First-principles data

polar orthorhombic (Pca21) Hf0.5Zr0.5O2 with Ce on 6.25% of the cation sites (stress-free, one quasi-random Hf15Zr15Ce2O64 cell, lowest unconstrained path found for polarization reversal in 32 formula units) was studied in r2SCAN+rVV10, where its volume per cation site (at the transition state) equals 34.00 Å³ and its theoretical band gap (at the transition state) equals 2.56 eV. Within r2SCAN+rVV10, B-substituted Ga0.75Sc0.25N in the zinc blende structure, with a B cation site fraction of 8.33% (stress-free, one quasi-random Ga32Sc12B4N48 cell) is found to have a volume per cation site of 23.25 Å³. Within r2SCAN+rVV10, In-substituted Ga0.75Sc0.25N in the zinc blende structure, with an In cation site fraction of 2.08% (stress-free, one quasi-random Ga35Sc12InN48 cell) is found to have a volume per cation site of 24.23 Å³. tetragonal ZrO2 in P42/nmc with Al at 3.12% and Ga at 3.12% of the cation sites and O vacancies at 1.56% of the O sites for charge neutrality (stress-free, one quasi-random Zr30AlGaO63 cell) was studied in r2SCAN+rVV10, where its volume per cation site equals 33.33 Å³. wurtzite-type AlN with zinc substituted on 25% and silicon on 25% of the cation sites (stress-free, one quasi-random Al24Zn12Si12N48 cell, uniform polarization reversal through the layered hexagonal structure) was studied in r2SCAN+rVV10, where its volume per cation site (at the transition state) equals 19.73 Å³, its c/a ratio (at the transition state) equals 1.306 and its theoretical band gap (at the transition state) equals 2.13 eV. the polar Pca2₁ phase of HfO2 with 9.38 cat.% Cd and compensating vacancies on 4.69% of O sites (stress-free, one quasi-random Hf29Cd3O61 cell) was studied in r2SCAN+rVV10, where its volume per cation site equals 33.36 Å³ and its mean polar displacement of the anions from their fluorite sites equals 0.243 Å. Within r2SCAN+rVV10, scandium and niobium co-doped HfO2, antipolar orthorhombic phase (Pbca), at 12.5% and 12.5% of cation sites, respectively (stress-free, one quasi-random Hf24Sc4Nb4O64 cell) is found to have a volume per cation site of 32.47 Å³. Ce-substituted Pbca Hf0.5Zr0.5O2 (antipolar orthorhombic), Ce/(all cations) = 6.25% (clamped to the polar phase's (111) plane at -2% biaxial strain, in its own lowest orientation, one quasi-random Hf15Zr15Ce2O64 cell) was studied in r2SCAN+rVV10, where its volume per cation site equals 33.03 Å³ and its mean in-plane stress (positive if tensile) equals -8.0 GPa.